According to DFT-r2SCAN, Sr8Fe8O23 in I4/mmm (remark: the magnetic order is undecided) has a magnetic moment of 0.4 μB per atom.